First-principles data

r²SCAN predicts that an N vacancy with added 2 F near the interface of Si3N4 on the polar faces of GaN (1.4 Å into the GaN from interface 1, the Ga face, (0001), of GaN against Si3N4) (remark: one site in one model; the defect moves or rebonds away from this site; not checked against measurements) has a final-minus-initial energy of the passivation reaction, exchanging atoms with molecular F2, at EF = Ev + Eg/2 of GaN of -7.53 eV and a passivation reaction energy (negative if exothermic) from 2 HF, releasing H2 (Fermi level at mid-gap of GaN) of -1.90 eV.
HISS predicts that an O vacancy with added F near the interface of amorphous Al2O3 on amorphous SiO2 (2.1 Å into the amorphous Al2O3 from interface 1) (remark: one site in one model; an unsure charge correction; a lower structure may be missing; not checked against measurements) has a passivation reaction energy referenced to F2 molecules, with the Fermi level at mid-gap of amorphous Al2O3 (negative = exothermic) of -4.77 eV and a defect passivation energy using HF precursor, 1/2 H2 released, mid-gap Fermi level of amorphous Al2O3 (negative = energy released) of -1.73 eV.
r²SCAN gives a Ge dangling bond (backed by two Si and one Ge) with added F near the interface of SiO2 on relaxed Si0.75Ge0.25(001) (1.4 Å into the Si0.75Ge0.25 from interface 1) (remark: one site in one model; the site was built around H, so may be tight; a lower structure may be missing; not checked against measurements) a final-minus-initial energy of the passivation reaction, exchanging atoms with molecular F2, at EF = Ev + Eg/2 of Si0.75Ge0.25 of -3.81 eV and a passivation ΔE (exothermic negative) for reaction with HF giving off 1/2 H2, Fermi level at gap center of Si0.75Ge0.25 of -0.99 eV.